{"compound": "FrCuF3", "space_group": "I4/mcm, no. 140", "method": "DFT (r2SCAN)", "m* of holes parallel to the (001) plane [m_0]": 3.3}
{"compound": "SrCdBiF", "space_group": "P4/nmm, no. 129", "method": "r2SCAN+rVV10", "m* of holes parallel to the (001) plane [m_0]": 0.26, "hole effective mass along the c axis [m_0]": 17}
{"compound": "CrVMo2O6", "space_group": "R3, no. 146", "method": "r2SCAN+U", "m* of holes parallel to the (001) plane [m_0]": 7.0, "hole effective mass along the c axis [m_0]": 5.8}
{"compound": "NiCoV4O12", "space_group": "P1, no. 1", "method": "r2SCAN+U", "hole effective mass mh* at 8° from [010] [m_0]": 3.2, "m* of holes at 42° from the c-axis [m_0]": 12, "hole effective mass at 37 degrees from the direction perpendicular to the ab plane [m_0]": 26}